DFT results

| formula | space group | system | functional | remark | result |
|---|---|---|---|---|---|
| (110) ThSi2-type YSi₂ surface | - | 11.1 Å slab | rev-vdW-DF2 | doubtful: it includes the strain energy of another functional's geometry | surface energy 0.94 J/m2 |
| V4C3 | Cmmm | - | DFT (r2SCAN) | - | lattice constant a 5.758 Å; lattice constant b 8.237 Å; lattice constant c 2.911 Å |
| (101̄0) Mg₃Y₃Pt₂Al surface | No. 189 | 19.3 Å slab | DFT (r2SCAN) | doubtful | density of states within about 0.2 eV of the Fermi level 0.699 states/eV per atom |
| (101̄1) Rh₂AgSn₄ surface | No. 166 | 3.6 Å slab | TM | doubtful: it includes the strain energy of another functional's geometry | surface energy 1.06 J/m2 |
| YZrZn | No. 63 | neutral Zn vacancy (V_Zn), 36-site supercell, all Δμ = 0 relative to the elemental phases | hybrid DFT (HSE06) | doubtful: it includes the strain energy of another functional's geometry | defect formation energy 1.50 eV |
| RhPd₅Au₃ | No. 44 | - | MS-PBEl | doubtful: the run may have ended in a false, metastable or unconverged electronic or spin state | net moment 0.00 μB/atom |
| ZrSn2Se6 | - | neutral Se-on-Sn antisite in a sheet, 36-atom cell | HSEsol | - | calculated widest gap near the Fermi level 1.049 eV; calculated gap between filled and empty levels 1.049 eV |
| (112̄0) KScSe₂ surface | No. 166 | 7.9 Å slab | DFT (LDA) | - | electron affinity 3.10 eV |
| CsBi2Br7 | P-1 | Sn substituting for Bi (site 2 of 2), 1 in 8 | hybrid DFT (HSE06) | - | calculated widest gap near the Fermi level 1.746 eV; calculated gap between filled and empty levels 0.862 eV; net spin moment of the cell 1 μB; largest spin moment on one atom 0.257 μB |
| ordered Hf₀.₅Zr₀.₅Pd₂In | No. 187 | - | hybrid DFT (HSE06) | - | density of states within about 0.4 eV of the Fermi level 0.465 states/eV per atom |
| ordered Hf₀.₅Ti₂.₅NbN₄ | No. 139 | neutral Nb vacancy (V_Nb), 32-site supercell, all Δμ = 0 relative to the elemental phases | hybrid DFT (HSE06) | doubtful: it includes the strain energy of another functional's geometry | defect formation energy 1.65 eV |
| (112̄0) MgZnIn surface | No. 187 | 13.9 Å slab | rVV10 | - | work function 4.19 eV |